First-principles data

monoclinic AlBInN$_{3}$ (space group P2$_{1}$, #4) was studied in RPBE (remark: doubtful: it includes the strain energy of another functional's geometry), where its ΔH$_{f}$ equals -0.44 eV/atom.